{"compound": "Al5Sb3Se3", "space_group": "Pmm2", "method": "r²SCAN+rVV10", "electron DOS mass mde [mₑ]": 0.29, "Nc at room temperature [cm^-3]": 4e+18, "splitting between the lowest and second-lowest conduction bands [eV]": 0.41, "valence-band hole effective mass [mₑ]": 0.31, "density-of-states mass md* for holes [mₑ]": 0.94, "effective density of states in the valence band at room temperature [cm^-3]": 2.3e+19}
{"compound": "CaPbLa2O6", "space_group": "R3", "method": "DFT-r2SCAN", "electron DOS mass mde [mₑ]": 0.85, "Nc at room temperature [cm^-3]": 2e+19, "splitting between the lowest and second-lowest conduction bands [eV]": 2.32, "valence-band hole effective mass [mₑ]": 2.3, "density-of-states mass md* for holes [mₑ]": 4.8, "effective density of states in the valence band at room temperature [cm^-3]": 2.6e+20}
{"compound": "K2NaCa2TiSi7O19(OH)", "space_group": "P-1", "method": "DFT-r2SCAN", "electron DOS mass mde [mₑ]": 18, "Nc at room temperature [cm^-3]": 2e+21, "splitting between the lowest and second-lowest conduction bands [eV]": 0.31, "valence-band hole effective mass [mₑ]": 23, "density-of-states mass md* for holes [mₑ]": 13, "effective density of states in the valence band at room temperature [cm^-3]": 1.1e+21}
{"compound": "NbO2F", "space_group": "Imma", "method": "DFT-r2SCAN", "electron DOS mass mde [mₑ]": 1.8, "Nc at room temperature [cm^-3]": 6.2e+19, "splitting between the lowest and second-lowest conduction bands [eV]": 0.00, "valence-band hole effective mass [mₑ]": 7.3, "density-of-states mass md* for holes [mₑ]": 14, "effective density of states in the valence band at room temperature [cm^-3]": 1.3e+21}
{"compound": "C12H14Cl2N2OS", "space_group": "P-1", "method": "r²SCAN+rVV10", "electron DOS mass mde [mₑ]": 7.8, "Nc at room temperature [cm^-3]": 5.4e+20, "splitting between the lowest and second-lowest conduction bands [eV]": 0.02, "valence-band hole effective mass [mₑ]": 13, "density-of-states mass md* for holes [mₑ]": 7.8, "effective density of states in the valence band at room temperature [cm^-3]": 5.5e+20}
{"compound": "ordered Rb0.5Na0.5FeCl4", "space_group": "C2/m", "method": "r²SCAN+U+rVV10", "electron DOS mass mde [mₑ]": 21, "Nc at room temperature [cm^-3]": 2.4e+21, "E(next same-spin CB) − E(lowest CB) [eV]": 0.00, "valence-band hole effective mass [mₑ]": 6.2, "density-of-states mass md* for holes [mₑ]": 5.8, "effective density of states in the valence band at room temperature [cm^-3]": 3.5e+20}
{"compound": "Ba2YHO3", "space_group": "P4/nmm", "method": "DFT-r2SCAN", "electron DOS mass mde [mₑ]": 1.0, "Nc at room temperature [cm^-3]": 2.6e+19, "splitting between the lowest and second-lowest conduction bands [eV]": 0.61, "valence-band hole effective mass [mₑ]": 2.9, "density-of-states mass md* for holes [mₑ]": 5.5, "effective density of states in the valence band at room temperature [cm^-3]": 3.2e+20}
{"compound": "Sr2BiAuO6", "space_group": "C2/m", "method": "DFT-r2SCAN", "electron DOS mass mde [mₑ]": 2.5, "Nc at room temperature [cm^-3]": 9.9e+19, "splitting between the lowest and second-lowest conduction bands [eV]": 1.03, "valence-band hole effective mass [mₑ]": 3.4, "density-of-states mass md* for holes [mₑ]": 6.5, "effective density of states in the valence band at room temperature [cm^-3]": 4.1e+20}
{"compound": "CeSCl", "space_group": "P2_1/c", "method": "r²SCAN+rVV10", "electron DOS mass mde [mₑ]": 13, "Nc at room temperature [cm^-3]": 1.1e+21, "E(next same-spin CB) − E(lowest CB) [eV]": 0.00, "E_CBM(opposite spin) − E_CBM [eV]": 0.63, "density-of-states mass md* for holes [mₑ]": 25, "effective density of states in the valence band at room temperature [cm^-3]": 3.1e+21}
{"compound": "C14H16Cl2N4O4", "space_group": "C2/c", "method": "r²SCAN+rVV10", "electron DOS mass mde [mₑ]": 6.8, "Nc at room temperature [cm^-3]": 4.4e+20, "splitting between the lowest and second-lowest conduction bands [eV]": 0.00, "valence-band hole effective mass [mₑ]": 18, "density-of-states mass md* for holes [mₑ]": 13, "effective density of states in the valence band at room temperature [cm^-3]": 1.2e+21}
{"compound": "FeTi2O5", "space_group": "C2/c", "method": "r²SCAN+U", "electron DOS mass mde [mₑ]": 8.4, "Nc at room temperature [cm^-3]": 6.1e+20, "E(next same-spin CB) − E(lowest CB) [eV]": 0.00, "valence-band hole effective mass [mₑ]": 5.4, "density-of-states mass md* for holes [mₑ]": 6.7, "effective density of states in the valence band at room temperature [cm^-3]": 4.4e+20}
{"compound": "CaAlCmO4", "space_group": "I4mm", "method": "DFT-r2SCAN", "electron DOS mass mde [mₑ]": 0.85, "Nc at room temperature [cm^-3]": 2e+19, "E(next same-spin CB) − E(lowest CB) [eV]": 0.71, "valence-band hole effective mass [mₑ]": 2.4, "density-of-states mass md* for holes [mₑ]": 5.3, "effective density of states in the valence band at room temperature [cm^-3]": 3.1e+20}
{"compound": "RbPaVO4", "space_group": "Imma", "method": "r²SCAN+U", "electron DOS mass mde [mₑ]": 11, "Nc at room temperature [cm^-3]": 9.6e+20, "E(next same-spin CB) − E(lowest CB) [eV]": 0.00, "valence-band hole effective mass [mₑ]": 12, "density-of-states mass md* for holes [mₑ]": 12, "effective density of states in the valence band at room temperature [cm^-3]": 1.1e+21}
{"compound": "Tl2SrNpBr8", "space_group": "P2/m", "method": "r²SCAN+rVV10", "electron DOS mass mde [mₑ]": 10, "Nc at room temperature [cm^-3]": 8e+20, "E(next same-spin CB) − E(lowest CB) [eV]": 0.00, "E_CBM(opposite spin) − E_CBM [eV]": 0.64, "valence-band hole effective mass [mₑ]": 3.8, "density-of-states mass md* for holes [mₑ]": 3.1}
{"compound": "NaCuPO4", "space_group": "P2_12_12_1", "method": "DFT-r2SCAN", "electron DOS mass mde [mₑ]": 20, "Nc at room temperature [cm^-3]": 2.2e+21, "E(next same-spin CB) − E(lowest CB) [eV]": 0.00, "valence-band hole effective mass [mₑ]": 8.1, "density-of-states mass md* for holes [mₑ]": 6.6, "effective density of states in the valence band at room temperature [cm^-3]": 4.2e+20}
{"compound": "C14H24Br3CoN4", "space_group": "P-1", "method": "r²SCAN+rVV10", "electron DOS mass mde [mₑ]": 3.6, "Nc at room temperature [cm^-3]": 1.7e+20, "splitting between the lowest and second-lowest conduction bands [eV]": 0.08, "valence-band hole effective mass [mₑ]": 2.0, "density-of-states mass md* for holes [mₑ]": 3.8, "effective density of states in the valence band at room temperature [cm^-3]": 1.9e+20}
{"compound": "Tl2PbMnBr6", "space_group": "R-3", "method": "r²SCAN+U+rVV10", "electron DOS mass mde [mₑ]": 0.69, "Nc at room temperature [cm^-3]": 1.4e+19, "E(next same-spin CB) − E(lowest CB) [eV]": 0.41, "valence-band hole effective mass [mₑ]": 1.7, "density-of-states mass md* for holes [mₑ]": 1.9, "effective density of states in the valence band at room temperature [cm^-3]": 6.5e+19}
{"compound": "RaSr2As2", "space_group": "P-3m1", "method": "r²SCAN+rVV10", "electron DOS mass mde [mₑ]": 1.5, "Nc at room temperature [cm^-3]": 4.6e+19, "splitting between the lowest and second-lowest conduction bands [eV]": 0.89, "valence-band hole effective mass [mₑ]": 1.4, "density-of-states mass md* for holes [mₑ]": 4.3, "effective density of states in the valence band at room temperature [cm^-3]": 2.3e+20}
{"compound": "K3ErCl6", "space_group": "P2_1/c", "method": "r²SCAN+rVV10", "electron DOS mass mde [mₑ]": 1.4, "Nc at room temperature [cm^-3]": 4e+19, "splitting between the lowest and second-lowest conduction bands [eV]": 0.06, "valence-band hole effective mass [mₑ]": 9.2, "density-of-states mass md* for holes [mₑ]": 8.4, "effective density of states in the valence band at room temperature [cm^-3]": 6.1e+20}
{"compound": "C11H15LaO10", "space_group": "P-1", "method": "r²SCAN+rVV10", "electron DOS mass mde [mₑ]": 8.1, "Nc at room temperature [cm^-3]": 5.8e+20, "splitting between the lowest and second-lowest conduction bands [eV]": 0.15, "density-of-states mass md* for holes [mₑ]": 17, "effective density of states in the valence band at room temperature [cm^-3]": 1.8e+21, "energy spacing of the two uppermost valence bands [eV]": 0.39}
{"compound": "CaHfWO6", "space_group": "P-31c", "method": "DFT-r2SCAN", "electron DOS mass mde [mₑ]": 2.7, "Nc at room temperature [cm^-3]": 1.1e+20, "splitting between the lowest and second-lowest conduction bands [eV]": 0.03, "valence-band hole effective mass [mₑ]": 4.8, "density-of-states mass md* for holes [mₑ]": 10, "effective density of states in the valence band at room temperature [cm^-3]": 8.5e+20}
{"compound": "Zn2GeTe4", "space_group": "I-42m", "method": "r²SCAN+rVV10", "electron DOS mass mde [mₑ]": 0.46, "Nc at room temperature [cm^-3]": 7.8e+18, "splitting between the lowest and second-lowest conduction bands [eV]": 1.48, "valence-band hole effective mass [mₑ]": 0.58, "density-of-states mass md* for holes [mₑ]": 1.7, "effective density of states in the valence band at room temperature [cm^-3]": 5.3e+19}
{"compound": "MgZn2Ti3O8", "space_group": "C2/m", "method": "r²SCAN+U", "electron DOS mass mde [mₑ]": 1.7, "Nc at room temperature [cm^-3]": 5.8e+19, "E(next same-spin CB) − E(lowest CB) [eV]": 0.07, "valence-band hole effective mass [mₑ]": 8.3, "density-of-states mass md* for holes [mₑ]": 6.6, "effective density of states in the valence band at room temperature [cm^-3]": 4.3e+20}
{"compound": "Sn2WO5", "space_group": "P2_1/c", "method": "r²SCAN+rVV10", "electron DOS mass mde [mₑ]": 2.8, "Nc at room temperature [cm^-3]": 1.2e+20, "splitting between the lowest and second-lowest conduction bands [eV]": 0.00, "valence-band hole effective mass [mₑ]": 3.1, "density-of-states mass md* for holes [mₑ]": 4.8, "effective density of states in the valence band at room temperature [cm^-3]": 2.6e+20}